Compound  Symmetry  Functional  Net moment [μB per atom]
RbCu6As2  I4/mmm  DFT-r2SCAN  0.0
monoclinic Na4B5C5  Cm  DFT-r2SCAN  0.0